Simulation summary

compound & space group & case & functional & result \\
\hline
AgSe & F$\bar{4}$3m, #216 & - & CHGNet 0.3.0 (machine-learned potential) & average volume per atom 27 Å³/atom \\
Rh$_2$ThSi$_2$ & I4/mmm, #139 & Al-for-Si substitution, 1 in 10 & SevenNet-l3i5 (machine-learned potential) & substitutional energy 0.2 eV \\